Calculated properties

compound & space group & case & measured & method & remark & result \\
\hline
cesium gold arsenide (Cs2AuAs) & Cmcm, no. 63 & - & - & DFT-r2SCAN & doubtful & mean electronic relative permittivity 6.343; long-wavelength refractive index (mean over directions) 2.518 \\
rubidium silver germanide (RbAgGe2) & P4/mmm, no. 123 & - & - & AM05 & doubtful & mean electronic relative permittivity 5.238; long-wavelength refractive index (mean over directions) 2.289 \\
potassium lithium phosphide (KLi2P) & R-3m, no. 166 & - & - & DFT-PBEsol & doubtful & mean electronic relative permittivity 5.934; long-wavelength refractive index (mean over directions) 2.436 \\
RbO2Cl & Cmcm, no. 63 & [001], [100] shear strain component = +1.8% & - & DFT-PBEsol & - & mean electronic relative permittivity 2.601; long-wavelength refractive index (mean over directions) 1.613 \\
Zn2AlBiO6 & R3 & -2% biaxial strain in the (11-20) plane & - & DFT-PBEsol & doubtful & mean electronic relative permittivity 5.770; long-wavelength refractive index (mean over directions) 2.402 \\
Si3GeS4Se4 & P1 & - & - & DFT-PBEsol & - & mean electronic relative permittivity 6.415; long-wavelength refractive index (mean over directions) 2.533 \\
Cs2ZrBr3Cl3 & P1 & - & - & DFT-PBEsol & - & mean electronic relative permittivity 3.425; long-wavelength refractive index (mean over directions) 1.851 \\
ilmenite-type ZnSnO3 & R-3 & - & - & r2SCAN+D3(BJ)-ATM & - & mean electronic relative permittivity 4.242; long-wavelength refractive index (mean over directions) 2.060; birefringence (extraordinary less ordinary index) -0.071 \\
RbBaSb & F-43m & - & - & DFT-PBEsol & doubtful & mean electronic relative permittivity 6.270; long-wavelength refractive index (mean over directions) 2.504 \\
sodium silver bromide (NaAg4Br5) & I4/mmm, no. 139 & same cell size and shape as NaAg4Cl5 & - & r2SCAN+D3(BJ)-ATM & - & mean electronic relative permittivity 5.087; long-wavelength refractive index (mean over directions) 2.255; birefringence (extraordinary less ordinary index) -0.035 \\
CaRhO6I & P312 & - & - & DFT (LDA) & - & mean electronic relative permittivity 5.449; long-wavelength refractive index (mean over directions) 2.334; birefringence (extraordinary less ordinary index) -0.675 \\
BeZnTeS & Pm & - & - & DFT-PBEsol & doubtful & mean electronic relative permittivity 7.197; long-wavelength refractive index (mean over directions) 2.683 \\
Na2LaBiSe3S & Pm & - & - & DFT-PBEsol & - & mean electronic relative permittivity 7.516; long-wavelength refractive index (mean over directions) 2.741 \\
barium lutetium oxide (Ba3Lu4O9) & R3, no. 146 & - & - & DFT-PBEsol & - & mean electronic relative permittivity 4.402; long-wavelength refractive index (mean over directions) 2.098; birefringence (extraordinary less ordinary index) 0.039 \\
zinc selenide (ZnSe) & I4/m, no. 87 & - & ZnSe (F-43m): refractive index 2.4 (at 2500 nm); ZnSe (phase not stated): electronic permittivity 5.9 (optical dielectric constant) & r2SCAN+D3(BJ)-ATM & - & mean electronic relative permittivity 5.421; long-wavelength refractive index (mean over directions) 2.328 \\
CsNaMg2As2 & P4mm & - & - & DFT-r2SCAN & doubtful & mean electronic relative permittivity 6.198; long-wavelength refractive index (mean over directions) 2.490 \\
Ca2PF & Pmmn & - & - & r2SCAN+D4 & - & mean electronic relative permittivity 5.458; long-wavelength refractive index (mean over directions) 2.336 \\
BiSb3Nb4O16 & P1, no. 1 & - & - & DFT-PBEsol & doubtful: the cell isn't fully relaxed & mean electronic relative permittivity 6.263; long-wavelength refractive index (mean over directions) 2.502 \\
YInF4 & C2/c & - & - & DFT-r2SCAN & - & mean electronic relative permittivity 2.837; long-wavelength refractive index (mean over directions) 1.684 \\
ordered Cs1.5Rb0.5AuBi & Pm, no. 6 & - & - & EV93 & doubtful & mean electronic relative permittivity 7.490; long-wavelength refractive index (mean over directions) 2.737 \\
lithium indium fluoride (LiIn4F5) & I4/m, no. 87 & - & - & DFT-PBEsol & doubtful & mean electronic relative permittivity 7.598; long-wavelength refractive index (mean over directions) 2.756 \\
cesium potassium zinc phosphide (Cs2K2ZnP2) & R-3m, no. 166 & (11-20) biaxial strain, ε = +0.75% & - & DFT-PBEsol & doubtful & mean electronic relative permittivity 5.051; long-wavelength refractive index (mean over directions) 2.247 \\
lutetium niobium oxide (LuNbO4) & Cmc2_1, no. 36 & - & - & DFT-r2SCAN & - & mean electronic relative permittivity 4.712; long-wavelength refractive index (mean over directions) 2.171 \\
Lu4N2S2Se & C2/m, no. 12 & - & - & DFT-PBEsol & - & mean electronic relative permittivity 7.264; long-wavelength refractive index (mean over directions) 2.695 \\
AcAgOSe & P4/nmm, no. 129 & - & - & DFT-PBEsol & doubtful & mean electronic relative permittivity 7.551; long-wavelength refractive index (mean over directions) 2.748 \\
VNO & P2_1/c, no. 14 & - & - & DFT-PBEsol & doubtful & mean electronic relative permittivity 19.11; mean lattice thermal conductivity at 300 K 22.84 W/(m K); mean lattice thermal conductivity at 300 K with a single isotope of each element 22.86 W/(m K); long-wavelength refractive index (mean over directions) 4.371 \\
LiHF2 & R-3m, no. 166 & - & refractive index 1.408 (at 589 nm, greatest principal value) & DFT (LDA) & - & mean electronic relative permittivity 1.952; long-wavelength refractive index (mean over directions) 1.397; birefringence (extraordinary less ordinary index) 0.091 \\
indium aluminum nitride (InAl2N3) & P3m1, no. 156 & +2.25% biaxial (10-10) strain at constant perpendicular cell length & - & DFT-PBEsol & doubtful & mean electronic relative permittivity 5.925; long-wavelength refractive index (mean over directions) 2.434 \\
ordered AuAlS0.5Te0.5Se & C2, no. 5 & - & - & DFT-r2SCAN & - & mean electronic relative permittivity 7.823; long-wavelength refractive index (mean over directions) 2.797 \\
α-quartz SiO2 & - & - & electronic permittivity 2.4 (α-quartz), refractive index 1.55 (quartz, average index), size of the birefringence 0.009 (quartz (amethyst), single crystal) & DFT-PBEsol & - & mean electronic relative permittivity 2.496; long-wavelength refractive index (mean over directions) 1.580; birefringence (extraordinary less ordinary index) 0.010 \\
InAl5N6 & P31m & - & - & r2SCAN+D3(BJ) & - & mean electronic relative permittivity 4.597; long-wavelength refractive index (mean over directions) 2.144; birefringence (extraordinary less ordinary index) 0.046 \\
NaBaAgSnTe3S & P1, no. 1 & - & - & DFT-r2SCAN & doubtful & mean electronic relative permittivity 6.760; long-wavelength refractive index (mean over directions) 2.600 \\